Computed values

| formula | symmetry | system | method | result |
|---|---|---|---|---|
| In₂Hf₂Se₁₂P₂ | P1̄ | - | r2SCAN+rVV10 | average volume per atom 26 A^3/atom |
| ReTaB₄ | P6̄m2 | (213̄0) slab | DFT-r2SCAN | surface energy 3.2 J m-2 |
| MgV2O3 | P-3m1 | - | r2SCAN+U | bulk elastic modulus 177 GPa |
| Sn₃MgAs₂Br₂ | P3̄m1 | - | r2SCAN+rVV10 | formation enthalpy -0.7 eV atom⁻¹ |
| BaHfN2 | P4/nmm | - | DFT-r2SCAN | formation enthalpy -1.6 eV atom⁻¹ |
| VSr₃O₅ | C2/m | - | r2SCAN+U | formation enthalpy -2.9 eV atom⁻¹ |
| RuCo₄Li₄Si | P2/m | - | DFT-PBEsol | average volume per atom 11 A^3/atom |
| Th₂FeN₄ | I4/mmm | (001) slab | DFT-PBEsol | WF 3.1 eV |